First-principles data

Mg2PbP2 (P-4m2) by DFT (PBE) (remark: without LO-TO splitting) -> highest optical phonon frequency at Γ 256 1/cm